DFT results

Formula; System; Theory; Remark; Eq − ½(E_(q−1) + E_(q+1)) (> 0: charge state q never stable) [eV]
amorphous Ga-Zn oxide (Ga:Zn = 2:1); "O vacancy holding one H (charge 0; as H on metal; the missing O was bonded to 2 Ga and 1 Zn; nearest metals Ga at 1.8 Å, Ga at 2.1 Å, Zn at 2.4 Å, Ga at 3.6 Å and Ga at 3.6 Å)"; HSE06 hybrid DFT; "not checked against measurements; a learned potential made the glass; it may ionize in a larger cell"; 0.78
amorphous indium-gallium oxide (1:5 In:Ga); "O vacancy (charge +1; the missing O was bonded to 1 In and 2 Ga; nearest metals Ga at 1.9 Å, In at 2.2 Å, Ga at 2.4 Å, Ga at 3.4 Å and Ga at 3.7 Å)"; HSE06 hybrid DFT; "not checked against measurements; a learned potential made the glass"; 0.81
amorphous In-Zn oxide (In:Zn = 2:1); "O vacancy with one H 3.6 Å away (charge 0; as H on metal; the missing O was bonded to 3 In; the metals nearest to the vacant site are In at 2.0 Å, In at 2.0 Å, In at 2.7 Å, In at 3.4 Å and In at 3.5 Å)"; HSE06 hybrid DFT; "not checked against measurements; a learned potential made the glass; it may ionize in a larger cell"; 1.82
Ga2O3 (amorphous); "O vacancy holding one H (charge 0; as H on metal; the missing O was bonded to 3 Ga; nearest metals Ga at 1.9 Å, Ga at 2.2 Å, Ga at 2.3 Å, Ga at 3.0 Å and Ga at 3.5 Å)"; HSE06 hybrid DFT; "not checked against measurements; a learned potential made the glass"; 1.09